{"formula": "Al2 Mo1 Ta3 W2", "sg": "I4mm", "xc": "optB88-vdW", "average volume per atom [Å3/atom]": 16.7}
{"formula": "Mo3 Ta3 W2", "sg": "Immm", "xc": "DFT-PBEsol", "average volume per atom [Å3/atom]": 16.2}
{"formula": "Cu2 Mo1 Ni1", "sg": "P4mm", "xc": "DFT-PBEsol", "average volume per atom [Å3/atom]": 12.1}
{"formula": "Pt8Sn", "sg": "I4/mmm", "xc": "DFT-PBEsol", "average volume per atom [Å3/atom]": 15.5}
{"formula": "In4Al2N3AsP2", "sg": "R3", "xc": "DFT-PBEsol", "average volume per atom [Å3/atom]": 18.3}
{"formula": "Al1 Bi1 O4", "sg": "Cmmm", "xc": "DFT-r2SCAN", "average volume per atom [Å3/atom]": 11.2}
{"formula": "InGa5S8", "sg": "P2/m", "xc": "BEEF-vdW", "average volume per atom [Å3/atom]": 20.7}
{"formula": "Pt1 Ti1 Y1", "sg": "P-62m", "xc": "SevenNet-l3i5 (machine-learned potential)", "average volume per atom [Å3/atom]": 20.7}